Within r2SCAN+rVV10//rev-vdW-DF2, the dissociation of adsorbed CoH(PF3)4 into adsorbed CoH(PF3)3 and PF3 on the Co/Si-terminated CoSi(100) surface already bearing 2.6 PF3 per nm² (A = 1.56 nm²) (remark: the same calculation in rev-vdW-DF2 missed its lab check on clean surfaces' barriers; the energy of spin polarization is rev-vdW-DF2's; an earlier saddle may be higher; the slab's lower magnetic state isn't used; the clean surface's value is doubtful) is found to have a transition-state energy relative to that on the clean surface, both referenced to the gas phase of -0.56 eV.

In-deficient site (V_In) with 3 H added, close to the a-HfO2/a-In2O3 interface (distance from interface 1 into the amorphous In2O3: 3.0 Å) was studied in r²SCAN (remark: one site in one model; the glass itself may hold the carrier; the same calculation in HSE06 missed its lab check), where its (+2/0) charge transition level above the a-In2O3 VBM equals 0.60 eV.

Within harmonic transition-state theory on rev-vdW-DF2, the reaction Ru(CH2CHCHCH2)(CO)3* → Ru(CH2CHCHCH)(CO)3* + H* on Ru(0001) precovered with 1.9 CH2CHCHCH2 per nm² (1.59 nm² cell) (remark: this method missed its lab check on clean surfaces' barriers; may be too fast, as any rise to the separated fragments isn't counted) is found to have a log10 of the unblocked reaction probability per gas-surface encounter at 300 °C (no blocking by the layer) of 0.0.

The band of the Si-O stretch of OH bonded to Si (mixed with the motion of the slab's own bonds; bend of OH bonded to Si; the higher in wavenumber of 2 such; 3 modes per cell) at the reacting site before the step O-SiMe3* + [AlMe2(OiPr)]2 → O-Al2Me3(OiPr)2* + SiMe4 (earlier: SiMe3(NMe2) binds at O-H and loses NMe2 as HNMe2) on hydroxylated (101) face of α-cristobalite SiO2 with 4.9 OH nm⁻² present as single silanols (simulation cell of 1.6 nm²) was studied in GGA-PBEsol (remark: not checked against measurements), where its infrared intensity I⊥ (per cell, field perpendicular to the surface plane) equals 10 km/mol.

An ordered monolayer of the phosphonic acid C6H2F5O3P (R-PO(OH)2 → RPO3H* + ½ H2, R = pentafluorophenyl) on clean NiAl(110) was studied in rev-vdW-DF2 (remark: this kind of calculation missed its lab check), where its optimal packing density among 2.89, 3.46 and 4.33 (lowest energy per molecule) equals 2.89 molecules/nm².

The reaction Si-OH + H2S → Si-SH + H2O of one molecule with one Si-OH bond in SiO2 (amorphous, Si:OH = 6:1, model formula Si36O75H6) (at one 1.61 Å bond picked as typical, with the attacked Si bonded to 4 O, and the leaving O to 1 H and 1 Si at an angle of 117° to the bond, in the product) was studied in r2SCAN+rVV10 (remark: the glass is a bond-switching model), where its net atomic charge on the attacked Si (Bader) equals 3.13 e and its AIM charge on the sulfur atom from the reactant molecule equals -0.64 e.

an In vacancy near the interface of In0.5Ga0.5As strained in-plane to the InP(001) lattice (3.7 Å into the InP from interface 1, site bonded to 4 P) was studied in TASK (remark: one site in one model; a metastable level in HSE06; the defect moves or rebonds away from this site; not converged with the cell's size; the same calculation in HSE06 missed its lab check), where its Fermi level position above the In0.5Ga0.5As VBM where the stable charge state changes between 0 and -1 equals 0.70 eV and its Fermi level position above the In0.5Ga0.5As VBM where the stable charge state changes between -1 and -2 equals 0.04 eV.

A H interstitial in wurtzite beryllium oxide (P63mc) (spin-polarized, total moment 1 μB at charge state 0 and 0 μB at charge state -1) was studied in HSE (remark: one charge is never the lowest (negative U); such values missed their lab check), where its PL band width W(0 K) for electron capture by the 0 state equals 1.10 eV and its emission FWHM at 0 K for hole capture in charge state -1 equals 1.07 eV.

Rh(C2H4)Cp adsorbed on Rh(100) was studied in rev-vdW-DF2 (remark: a bond is so stretched that an adsorbate may be little more than its pieces; a pose with a barely broken bond is lower; some starts fell apart, so it may be short-lived), where its Bader charge on the adsorbate (net) equals -0.37 e, its ΔΦ (after minus before adsorption) at one adsorbate per 1.16 nm² equals -1.04 eV and its highest-frequency harmonic mode of the adsorbate equals 3103 cm^-1.

Within PBEsol on HSE06 geometries, a N–Ge defect pair (N_O–Ge_Ga) in β-gallium oxide (charge +1, spin 1/2, on the Ga site with 4 O at a mean 1.84 Å and the O site with 3 Ga at a mean 1.87 Å, about C1 symmetry, nucleus: Ga with 4 O at 1.82 to 1.87 Å, 3.39 Å from the atom with the most spin) is found to have an e²qQ/h for ⁶⁹Ga of -16.5 MHz and a ∫(ρ↑ − ρ↓) dV over the atom's Voronoi cell of -0.001 electrons.

An O atom (bonded to 1 In, 2 Ga and 1 Zn; 3.01 Å from the defect) at an O vacancy holding one H (charge +1; as H on metal; the missing O was bonded to 1 In and 2 Ga; nearest metals Ga at 1.9 Å, In at 2.1 Å, Ga at 2.4 Å, Zn at 2.8 Å and In at 3.6 Å) in amorphous In-Ga-Zn oxide (In:Ga:Zn = 1:2:1) was studied in r²SCAN (remark: such values missed their lab check; a learned potential made the glass), where its C_Q (e²qQ/h) of ¹⁷O equals -1.98 MHz and its EFG asymmetry parameter η equals 0.63.

A N–C defect pair (N_Ge–C_Ge) in diamond-cubic germanium (Fd-3m) (at the measured lattice, charge -2, spin 1/2, about C1 symmetry, nucleus: Ge with 4 Ge at 2.46 to 2.52 Å, 5.59 Å from the atom with the most spin) was studied in DD-PBE0 on HSE06 geometries (remark: probably depends on the cell's size), where its ∫(ρ↑ − ρ↓) dV over the atom's Voronoi cell equals 0.025 electrons.

Within DD-PBE0 on HSE06 geometries, vanadium on the Hf site in zircon-type hafnium silicate (charge -2, spin 3/2, about C2v symmetry, nucleus: O with 1 Si at 1.60 Å, 1 Hf at 2.16 Å and 1 V at 2.22 Å, 2.22 Å from the atom with the most spin, mean of 2 alike) is found to have a ¹⁷O A_iso of -5.73 MHz, an electron–nuclear dipolar coupling constant T for ¹⁷O (A∥ = A_iso + 2T) of -0.60 MHz, a ¹⁷O CQ of -2.79 MHz and a ∫(ρ↑ − ρ↓) dV over the atom's Voronoi cell of 0.028 electrons.

One impact of a neutral 25 eV Ar atom on hydroxylated m-HfO2 (001) bearing 7.6 bridge-bonded OH groups per nm² (incident along the normal, aimed at a point 0.1 Å from the highest Hf atom, on a line that passes 1.83 Å from O at the top and 1.78 Å from O 0.3 Å below the top, slab at 0 K) was studied in RPBE on r2SCAN geometries (remark: not checked against measurements; one trajectory, not a mean; too near zero to tell its sign), where its total-energy difference, final state (relaxed slab, departed species at rest) minus initial state (undisturbed slab, free projectile) equals -0.08 eV.

aqueous hydrolysis of the silicon–nitrogen bond by H2O in silicon nitride modeled as the Si(OH)3-NHSiH3 cluster (extra explicit H2O: 4, medium: pure water, mechanism: associative) was studied in ωB97M-V/C-PCM//B3LYP-D4 (remark: this method missed its lab check), where its relative Gibbs energy of the pre-reactive complex (25 °C, separated reactants as zero) equals 14.5 kJ/mol, its Gibbs energy of activation Δ‡G for TS1 measured from the isolated reactants (formation of the Si-O bond, 25 °C) equals 83.7 kJ/mol, its relative Gibbs energy of intermediate 1 (adduct, 25 °C, separated reactants = 0) equals 82.5 kJ/mol, its relative Gibbs energy of the adduct INT2 (25 °C, separated reactants as zero) equals 89.9 kJ/mol, its ΔG(separated reactants → adduct IM3) at 25 °C equals 32.4 kJ/mol and its ΔG‡ of TS4 (Si–N bond scission) measured from the separated reactants at 25 °C equals 32.1 kJ/mol.

Within optB86b-vdW on r2SCAN geometries, Os solute in molybdenum mononitride (Pnma) (Δμi ≤ 0 and vacancy E_f ≥ 0 as the only bounds on the rich limits, no limits from other compounds) (remark: not checked against measurements; the perfect host can distort, which makes this less sure; this route is in doubt) is found to have an equilibrium activation energy for diffusion by the interstitial mechanism, relative to its most stable site (Mo-rich limit) of 8.32 eV and an equilibrium activation energy for diffusion by the interstitial mechanism, relative to its most stable site (N-rich limit) of 9.40 eV.